Computed values

* CsMg$_{4}$PAs$_{2}$ in #123: HSE06 calculated bandgap 1.97 eV
* Sc$_{3}$Ag$_{2}$Cu in #164: HISS calculated bandgap 0.00 eV
* ZrNb$_{2}$VN$_{4}$ in #10, nonmagnetic calculation: AM05 calculated bandgap 0.00 eV
* Ca$_{3}$AsBrCl$_{2}$ in #123: HSE06 calculated bandgap 2.64 eV
* ZrSe$_{3}$ in #11, biaxially strained by +3% in the (001) plane: HSE03 calculated bandgap 1.14 eV [measured: unstrained ZrSe3 (ZrSe3 type, P21/m): optical gap = 1.2 eV (optical absorption)]
* C$_{5}$H$_{12}$Cl$_{2}$N$_{4}$OZn in #2: DD-PBE0 calculated bandgap 7.74 eV
* Cd$_{4}$In$_{2}$AsPN$_{8}$ in #6, fixed Zn$_{4}$In$_{2}$AsPN$_{8}$ cell: HSE06 calculated bandgap 2.12 eV
* C$_{34}$H$_{20}$F$_{4}$O$_{2}$ in #2, at p = 6 GPa: rVV10 (remark: doubtful: the cell isn't fully relaxed) calculated bandgap 0.86 eV
* LuZrSi$_{2}$ in #38, fixed YLuSi$_{2}$ cell: HSEsol calculated bandgap 0.00 eV
* Y$_{2}$Ni$_{4}$AlSi$_{3}$ in #115, biaxially strained by +1.6% in the (001) plane: HSE06 calculated bandgap 0.00 eV
* MnZr$_{3}$O in #63: r2SCAN+rVV10 calculated bandgap 0.00 eV
* AgNa$_{2}$VSe$_{4}$ in #121: HSE06 calculated bandgap 1.40 eV
* Ti$_{3}$NbW$_{2}$Ag$_{2}$ in #25, at p = 3 GPa: PBEsol calculated bandgap 0.00 eV
* Ag$_{2}$SnBi in #156: r2SCAN calculated bandgap 0.00 eV
* C$_{2}$H$_{6}$Br$_{2}$SSe in #14, at p = 1 GPa: r2SCAN+D3(BJ)-ATM calculated bandgap 2.53 eV
* Rh$_{4}$Ga$_{3}$Ge in #146: r2SCAN calculated bandgap 0.00 eV
* C$_{4}$H$_{11}$NO$_{2}$Te in #31, at p = 6 GPa: r2SCAN+D4 calculated bandgap 2.82 eV
* La$_{2}$SiBr$_{2}$ in #166: HSE06+D3 calculated bandgap 0.73 eV
* TlRbLi2TeSe in Pm, +1.5% biaxial strain in the (001) plane: r2SCAN calculated bandgap 1.83 eV
* FeCoB$_{2}$ in #11, P21/m ordered phase, 60% dissimilar pairs: PBEsol calculated bandgap 0.00 eV
* PtPdNi$_{6}$Si$_{4}$ in #6: r2SCAN+rVV10 calculated bandgap 0.00 eV
* Sr$_{2}$ZrO$_{2}$Se$_{2}$ in #139: DD-RSH-CAM+SOC calculated bandgap 3.17 eV
* MgPbZn$_{2}$Te$_{4}$ in #38, fixed MgCdZn$_{2}$Te$_{4}$ cell: LAK calculated bandgap 0.64 eV
* Lu3AlTe6 in R-3: HSE06 calculated bandgap 1.04 eV